Calculations on trigonal Rb3HgMn2Br9 (P-3m1, #164) with r²SCAN+U+rVV10 shifted to the HSE06 gap yield an ordinary refractive index at 589 nm of 2.15 and a refractive index along the c axis at 589 nm of 2.07.